| formula | space group | system | method | remark | defect formation enthalpy ΔH_f [eV] |
|---|---|---|---|---|---|
| NaFeGe2O6 pyroxene | - | point defect V_Fe^0, 40-atom simulation cell, with respect to the elemental phases | DFT-PBEsol | not the ground state | 3.86 |
| Ge3P4 | P-43m | neutral P vacancy, 28-atom cell, Ge-rich | DFT (LDA) | doubtful: it includes the strain energy of another functional's geometry | 1.82 |
| trigonal Ca-Pd-Sn compound Ca2Pd6Sn | #147 | point defect O_i^0, 27-atom simulation cell, with respect to the elemental phases | r²SCAN+D3(BJ)-ATM | - | -1.56 |
| tetragonal ordered Hf0.4Zr0.6N | #139 | point defect V_N^0 (next to 1 Hf and 5 Zr), 50-atom simulation cell, with respect to the elemental phases | PET-OMAD-S (machine-learned potential) | - | 3.13 |